Computed values

## Cr5Ge3 (I4/mcm), (100) surface
RPBE results
DFT-RPBE adsorption energy E_ads of H: -0.34 eV
DFT-RPBE adsorption energy E_ads of N: 0.00 eV
ΔE_H* − ΔE_N* (RPBE): -0.34 eV

## (11-1)-oriented ErNi2B2 surface (C2/c)
RPBE results
DFT-RPBE adsorption energy E_ads of H: -0.50 eV
DFT-RPBE adsorption energy E_ads of N: -1.23 eV
ΔE_H* − ΔE_N* (RPBE): 0.73 eV

## (101)-oriented SmRhSb surface (Pnma)
RPBE results
DFT-RPBE adsorption energy E_ads of H: -0.43 eV
CH3 adsorption energy (RPBE): 0.68 eV
difference in adsorption energy (H minus CH3) calculated with the RPBE functional: -1.11 eV

## (100)-oriented monoclinic CoSb2 surface
RPBE results
DFT-RPBE adsorption energy E_ads of H: -0.01 eV
CO adsorption energy (RPBE): -1.37 eV
difference in adsorption energy (H minus CO) calculated with the RPBE functional: 1.36 eV

## (001)-oriented YPt3B surface (P4mm)
RPBE results
DFT-RPBE adsorption energy E_ads of H: -0.07 eV
CH3 adsorption energy (RPBE): 0.81 eV
difference in adsorption energy (H minus CH3) calculated with the RPBE functional: -0.88 eV

## (102)-oriented ErCuAs2 surface (P4/nmm)
RPBE results
DFT-RPBE adsorption energy E_ads of H: -0.13 eV
CH3 adsorption energy (RPBE): 0.64 eV
difference in adsorption energy (H minus CH3) calculated with the RPBE functional: -0.77 eV

## (10-11)-oriented UHfN2 surface (R-3m)
RPBE results
DFT-RPBE adsorption energy E_ads of H: -0.60 eV

## (112)-oriented Ni5CuGe2 surface (P4/mmm)
RPBE results
DFT-RPBE adsorption energy E_ads of H: -0.70 eV
CH3 adsorption energy (RPBE): 0.60 eV
difference in adsorption energy (H minus CH3) calculated with the RPBE functional: -1.29 eV

## TmCuSb2 (P4/nmm), (001) surface
RPBE results
DFT-RPBE adsorption energy E_ads of H: 0.34 eV
CH3 adsorption energy (RPBE): 0.74 eV
difference in adsorption energy (H minus CH3) calculated with the RPBE functional: -0.40 eV

## (201)-oriented Nd2Cu2Cd surface (P4/mbm)
RPBE results
DFT-RPBE adsorption energy E_ads of H: -0.51 eV
CH3 adsorption energy (RPBE): 0.47 eV
difference in adsorption energy (H minus CH3) calculated with the RPBE functional: -0.98 eV

## (001)-oriented La3Ni2B2N3 surface (I4/mmm)
RPBE results
DFT-RPBE adsorption energy E_ads of H: -0.18 eV
CH3 adsorption energy (RPBE): 0.94 eV
difference in adsorption energy (H minus CH3) calculated with the RPBE functional: -1.12 eV

## (001)-oriented CaLa4N4H surface (I4/m)
RPBE results
DFT-RPBE adsorption energy E_ads of H: -0.38 eV

## (311)-oriented NiCuZn surface (Cmmm)
RPBE results
DFT-RPBE adsorption energy E_ads of H: -0.42 eV

## (103)-oriented LuNi2Si2 surface (I4/mmm)
RPBE results
DFT-RPBE adsorption energy E_ads of H: -0.24 eV
DFT-RPBE adsorption energy E_ads of N: -0.75 eV
ΔE_H* − ΔE_N* (RPBE): 0.51 eV

## (131)-oriented SmCoSi2 surface (Cmcm)
RPBE results
DFT-RPBE adsorption energy E_ads of H: -0.31 eV
DFT-RPBE adsorption energy E_ads of N: -0.67 eV
ΔE_H* − ΔE_N* (RPBE): 0.37 eV

## (001)-oriented CrTi6S8 surface (Pm)
RPBE results
DFT-RPBE adsorption energy E_ads of H: 0.07 eV

## (103)-oriented HoNi2Si2 surface (I4/mmm)
RPBE results
DFT-RPBE adsorption energy E_ads of H: -0.26 eV

## GdNi3 (R-3m), (0001) surface
RPBE results
DFT-RPBE adsorption energy E_ads of H: -0.73 eV
DFT-RPBE adsorption energy E_ads of N: -0.62 eV
ΔE_H* − ΔE_N* (RPBE): -0.11 eV

## (001)-oriented Mg2ZrNi2 surface (I4/mmm)
RPBE results
DFT-RPBE adsorption energy E_ads of H: -0.08 eV
CO adsorption energy (RPBE): -0.64 eV
difference in adsorption energy (H minus CO) calculated with the RPBE functional: 0.56 eV

## (001)-oriented Nd2Ni2Ga surface (Immm)
RPBE results
DFT-RPBE adsorption energy E_ads of H: -0.27 eV
CH3 adsorption energy (RPBE): 0.49 eV
difference in adsorption energy (H minus CH3) calculated with the RPBE functional: -0.76 eV

## (10-11)-oriented rhombohedral Ir3Te8 surface
RPBE results
DFT-RPBE adsorption energy E_ads of H: -0.62 eV
DFT-RPBE adsorption energy E_ads of S: 0.06 eV
ΔE_H* − ΔE_S* (RPBE): -0.68 eV

## (110)-oriented TiNbRe2 surface (Fm-3m)
RPBE results
DFT-RPBE adsorption energy E_ads of H: -0.92 eV
OH adsorption energy (RPBE): -1.33 eV
difference in adsorption energy (H minus OH) calculated with the RPBE functional: 0.41 eV

## (001)-oriented Tb2W2Ge2C surface (C2/m)
RPBE results
DFT-RPBE adsorption energy E_ads of H: -0.62 eV
DFT-RPBE adsorption energy E_ads of N: -0.29 eV
ΔE_H* − ΔE_N* (RPBE): -0.33 eV

## NpCu2Ge2 (I4/mmm), (101) surface
RPBE results
DFT-RPBE adsorption energy E_ads of H: -0.60 eV
CH3 adsorption energy (RPBE): 0.52 eV
difference in adsorption energy (H minus CH3) calculated with the RPBE functional: -1.12 eV

## (211)-oriented ScNi4As2 surface (P4_2/mnm)
RPBE results
DFT-RPBE adsorption energy E_ads of H: -0.54 eV
CH3 adsorption energy (RPBE): 0.65 eV
difference in adsorption energy (H minus CH3) calculated with the RPBE functional: -1.19 eV

## (010)-oriented Co2NiGa3 surface (P2_1/m)
RPBE results
DFT-RPBE adsorption energy E_ads of H: -0.22 eV
CH3 adsorption energy (RPBE): 1.09 eV
difference in adsorption energy (H minus CH3) calculated with the RPBE functional: -1.31 eV